Computed values

Formula	Symmetry	Theory	Inverse range of the dielectric screening [Å⁻¹]
KNaCuAsS$_4$	I$\bar{4}$	a fit to the RPA's screening (on r²SCAN's bands)	1.20